DFT results

Crystal & Case & Theory & Remark & Result \\
\hline
amorphous As44Ge26Te21Se9 & - & r2SCAN with HSE06's shift & a learned potential made the glass; this method failed a lab check: Tauc gap, between like materials & computed Tauc gap 0.626 eV \\
melt-quenched amorphous Si36.36N18.18O45.45 & N self-interstitial (N_i), averaged over sites & HSE06 & this method missed its lab check in oxides; a learned potential made the glass; HSE06 spreads holes too much in silica & vertical transition level (+1 → 0) relative to the valence band maximum 2.95 eV; EC − Et, vertical transition +1 → 0 2.50 eV; vertical transition level (0 → -1) relative to the valence band maximum 4.58 eV; EC − Et, vertical transition 0 → -1 0.88 eV; vertical transition level (-1 → 0) relative to the valence band maximum 1.31 eV; EC − Et, vertical transition -1 → 0 4.11 eV \\